Computed values

Compound & Method & Remark & Result \\
\hline
a single Au adatom on monolayer WS2 & transition-state theory on r2SCAN+rVV10 & this method missed its lab check on barriers; the prefactor is assumed, and may be tenfold off; only a scale, as the barrier is under 3 kT & single-path hopping rate in the most favourable direction at 250 °C 1.1e+12 s⁻¹; single-path hopping rate in the most favourable direction at 400 °C 2.4e+12 s⁻¹ \\
single magnesium adatom on a bare AlN(10-10) surface & transition-state theory on HSE06//r2SCAN+rVV10 with r2SCAN+rVV10's prefactor & the same calculation in r2SCAN+rVV10 missed its lab check on barriers & single-path hopping rate in the most favourable direction at 25 °C 6.4e+08 s⁻¹; single-path hopping rate in the most favourable direction at 100 °C 3.6e+09 s⁻¹; single-path hopping rate in the most favourable direction at 250 °C 2.6e+10 s⁻¹; single-path hopping rate in the most favourable direction at 400 °C 8e+10 s⁻¹ \\
oxygen adatom on nickel (100) & transition-state theory on r2SCAN+rVV10 with RPBE's prefactor & this method missed its lab check on barriers & single-path hopping rate in the most favourable direction at 25 °C 0.075 s⁻¹; single-path hopping rate in the most favourable direction at 100 °C 43 s⁻¹; single-path hopping rate in the most favourable direction at 250 °C 61000 s⁻¹; single-path hopping rate in the most favourable direction at 400 °C 3.3e+06 s⁻¹ \\
lone Co adatom on 3% biaxially compressed Rh(111) & transition-state theory on PBEsol & not checked against measurements; only a scale, as the barrier is under 3 kT & single-path hopping rate in the most favourable direction at 400 °C 2.3e+11 s⁻¹ \\
isolated Co adatom on Cu(111) with 25% Mn in the top layer & transition-state theory on PBEsol & not checked against measurements; a lower route may have been missed; the added element's arrangement is assumed & single-path hopping rate in the most favourable direction at 25 °C 1.3e+09 s⁻¹; single-path hopping rate in the most favourable direction at 100 °C 6.3e+09 s⁻¹; single-path hopping rate in the most favourable direction at 250 °C 3.7e+10 s⁻¹; single-path hopping rate in the most favourable direction at 400 °C 1e+11 s⁻¹ \\
a single V adatom on bare NiSi(010), in the setting Pnma, whose b is the shortest axis & transition-state theory on r2SCAN+rVV10 & this method missed its lab check on barriers; the adatom is metastable, as it's lower once it enters or rearranges the surface; probably depends on the cell's size; functionals disagree on its spin; the thin slab distorts; the surface is metastable, as it has a lower form & single-path hopping rate in the most favourable direction at 25 °C 9e-11 s⁻¹; single-path hopping rate in the most favourable direction at 100 °C 3.5e-06 s⁻¹; single-path hopping rate in the most favourable direction at 250 °C 0.61 s⁻¹; single-path hopping rate in the most favourable direction at 400 °C 490 s⁻¹ \\
zirconium adatom on zinc (0001) & transition-state theory on RPBE & the same calculation in r2SCAN+rVV10 missed its lab check on barriers; the prefactor is assumed, and may be tenfold off & single-path hopping rate in the most favourable direction at 25 °C 0.0068 s⁻¹; single-path hopping rate in the most favourable direction at 100 °C 8.7 s⁻¹; single-path hopping rate in the most favourable direction at 250 °C 32000 s⁻¹; single-path hopping rate in the most favourable direction at 400 °C 3.3e+06 s⁻¹ \\
isolated In adatom on single-layer MoTe2 & transition-state theory on r2SCAN+rVV10 & this method missed its lab check on barriers & single-path hopping rate in the most favourable direction at 25 °C 4.8e+09 s⁻¹; single-path hopping rate in the most favourable direction at 100 °C 1.6e+10 s⁻¹; single-path hopping rate in the most favourable direction at 250 °C 5.9e+10 s⁻¹ \\
single Cr adatom on θ-TaN(0001), with a full layer of NH in the places of the next N & transition-state theory on rev-vdW-DF2 & the same calculation in r2SCAN+rVV10 missed its lab check on barriers; an idealized termination; the prefactor is assumed, and may be tenfold off & single-path hopping rate in the most favourable direction at 25 °C 1.2e-09 s⁻¹; single-path hopping rate in the most favourable direction at 100 °C 3.4e-05 s⁻¹; single-path hopping rate in the most favourable direction at 250 °C 4.6 s⁻¹; single-path hopping rate in the most favourable direction at 400 °C 3400 s⁻¹ \\
a single Sn adatom on bare Si(100), with buckled dimers (p(2×2)) & transition-state theory on rev-vdW-DF2 with r2SCAN+rVV10's prefactor & the same calculation in r2SCAN+rVV10 missed its lab check on barriers; assumes that the spin changes freely along the path & single-path hopping rate in the most favourable direction at 25 °C 8900 s⁻¹; single-path hopping rate in the most favourable direction at 100 °C 440000 s⁻¹; single-path hopping rate in the most favourable direction at 250 °C 3.8e+07 s⁻¹; single-path hopping rate in the most favourable direction at 400 °C 4.4e+08 s⁻¹ \\
a single Pd adatom on monolayer MoSe2 & transition-state theory on r2SCAN+rVV10 & this method missed its lab check on barriers & single-path hopping rate in the most favourable direction at 25 °C 340000 s⁻¹; single-path hopping rate in the most favourable direction at 100 °C 9.3e+06 s⁻¹; single-path hopping rate in the most favourable direction at 250 °C 4e+08 s⁻¹; single-path hopping rate in the most favourable direction at 400 °C 3.2e+09 s⁻¹ \\
a single F adatom on monolayer 1T-ZrS2 & transition-state theory on r2SCAN+rVV10 & this method missed its lab check on barriers; may depend on the cell and k-mesh & single-path hopping rate in the most favourable direction at 25 °C 2.7 s⁻¹; single-path hopping rate in the most favourable direction at 100 °C 770 s⁻¹; single-path hopping rate in the most favourable direction at 250 °C 480000 s⁻¹; single-path hopping rate in the most favourable direction at 400 °C 1.7e+07 s⁻¹ \\
lone Co adatom on 1.5% biaxially compressed Al(111) & transition-state theory on PBEsol with r2SCAN+rVV10's prefactor & not checked against measurements; the adatom is metastable, as it's lower once it enters or rearranges the surface; functionals disagree on its spin; only a scale, as the barrier is under 3 kT & single-path hopping rate in the most favourable direction at 25 °C 4.4e+11 s⁻¹; single-path hopping rate in the most favourable direction at 100 °C 6.8e+11 s⁻¹; single-path hopping rate in the most favourable direction at 250 °C 1.1e+12 s⁻¹; single-path hopping rate in the most favourable direction at 400 °C 1.5e+12 s⁻¹ \\